{"formula": "La₂MgIn₉", "sg": "P3̄m1, No. 164", "case": "neutral Mg-on-In antisite (next to 8 In, 3 La and 1 Mg), pure-element reservoirs, 36-atom supercell", "xc": "r²SCAN", "formation energy [eV]": 0.2}
{"formula": "ordered MoS₁.₅Se₀.₅", "sg": "P3m1, No. 156", "case": "P-on-S substitution (site 1 of 3), dopant: P, 16.7%", "xc": "GFN1-xTB (tight binding)", "remark": "doubtful: it relaxed to a cell whose proportions differ from the given one's by over 8%", "calculated gap between filled and empty levels [eV]": 0.000}
{"formula": "(100)-oriented Na₄ZrCO₆ surface", "sg": "C2, No. 5", "case": "film thickness 9.3 Å", "xc": "PBE0@PBE", "ionization potential [eV]": 6.0}
{"formula": "(112̄0)-oriented NiAl surface", "sg": "R3̄m, No. 166", "case": "film thickness 4.1 Å", "xc": "r²SCAN", "density of states within about 0.2 eV of the Fermi level [states/eV per atom]": 0.830}
{"formula": "(101)-oriented CaCo₂As₂ surface", "sg": "I4/mmm, No. 139", "case": "film thickness 7.4 Å", "xc": "LDA", "work function [eV]": 4.7}
{"formula": "TaMoS2Se2", "sg": "P3m1", "case": "neutral Se vacancy (next to 3 Mo), 24-atom cell, from the pure elements", "xc": "PET-OMat-S (machine-learned potential)", "remark": "doubtful: it includes the strain energy of another functional's geometry", "formation energy [eV]": 2.8}
{"formula": "(112̄0)-oriented NaBiS₂ surface", "sg": "R3̄m, No. 166", "case": "film thickness 16.1 Å", "xc": "r²SCAN", "remark": "doubtful: it includes the strain energy of another functional's geometry", "surface energy [J/m²]": 0.5}
{"formula": "wurtzite AlN", "sg": "P6₃mc, No. 186", "xc": "LDA", "calculated widest gap near the Fermi level [eV]": 4.292, "calculated gap between filled and empty levels [eV]": 4.292, "observed": "band gap = 6.2 eV (wurtzite, 298 K)"}
{"formula": "ordered Hf₀.₅Zr₀.₅Se₂", "sg": "P2/c, No. 13", "xc": "r2SCAN+D3(BJ)", "mean spacing of the layers [Å]": 6.184}
{"formula": "(110)-oriented alpha-WB surface", "case": "film thickness 4.4 Å", "xc": "r²SCAN", "density of states within about 0.4 eV of the Fermi level [states/eV per atom]": 0.394}
{"formula": "MgO", "sg": "Fm3̄m, No. 225", "xc": "HSE", "calculated band gap [eV]": 6.2, "observed": "band gap = 7.8 eV (direct)"}
{"formula": "(112̄0)-oriented TiWCN surface", "sg": "P3m1, No. 156", "case": "film thickness 5.7 Å", "xc": "GGA-PBEsol", "work function [eV]": 4.2}
{"formula": "GaScAlBN₄", "sg": "Aem2, No. 39", "xc": "GGA-PBE", "remark": "doubtful", "hole mass (harmonic mean over directions) [m_e]": 0.924}
{"formula": "Hg2ZnTe3", "sg": "P1", "case": "As substituting for Te (site 5 of 6), 1 in 12", "xc": "PBE+D3", "calculated gap between filled and empty levels [eV]": 0.000}
{"formula": "Y₂ClF", "sg": "R3m, No. 160", "xc": "GGA-PBE", "lattice constant a [Å]": 3.732, "lattice constant c [Å]": 24.18, "density [g/cm³]": 3.968, "mean distance to the nearest neighbour [Å]": 2.577, "shortest distance between two atoms [Å]": 2.339}
{"formula": "PbAs2O6", "sg": "P-31m", "xc": "r²SCAN", "elastic constant C44 [GPa]": 47.02, "Poisson's ratio (Hill average)": 0.294, "longitudinal speed of sound in a polycrystal [km/s]": 5.722, "transverse speed of sound in a polycrystal [km/s]": 3.090, "elastic Debye temperature [K]": 439.7}